Computed values

compound & symmetry & theory & remark & highest phonon wavenumber at q = 0 (without LO–TO splitting) [cm^-1] \\
\hline
O$_{6}$Pb$_{2}$SnTi & P4mm, no. 99 & GGA-PBEsol & without LO-TO splitting & 730 \\